PET-MAD-S 1.6+D3(BJ) (machine-learned potential) gives Sn3S4Se2 (space group C2/m, #12) (-3% uniaxial strain parallel to [010]) a volume of 23.8 Å³/atom.